First-principles data

vanadium sulfide (VS2), two-dimensional (2D) nanosheet, two layers, parallel, S over V / PBE+D3(BJ) / density of states within about 0.2 eV of the Fermi level 0.396 states/eV per atom / spin polarisation near the Fermi level -27.36 % / largest spin moment on one atom 0.817 μB / binding energy of the two layers 0.560 J/m²
HCdOCl (space group P63mc) / DFT-r2SCAN (remark: doubtful) / hole mass (harmonic mean over directions) 1.792 m_e
Sn2CSi (space group P-4m2) / DFT-PBEsol / energy of formation 0.66 eV/atom
TaWCN (space group P3m1), 1 + 1 superlattice / PET-OMat-S (machine-learned potential) / elastic constant C44 68.61 GPa / highest zone-centre vibration of the computed cell 681.8 cm⁻¹
ZrC (space group P63/mmc) / WC / density of states within about 0.4 eV of the Fermi level 0.168 states/eV per atom
gallium sulfide (GaS), two-dimensional (2D) nanosheet, two layers, parallel, S over S / vdW-DF-cx / electron affinity 3.94 eV
NbVO4 (space group Pmn21), 2 + 2 superlattice / DFT-PBEsol / net moment 0.30 μB/atom
MoTe2, sheet, two layers, turned 180°, Te over Mo / r²SCAN+rVV10 / ionization energy 5.05 eV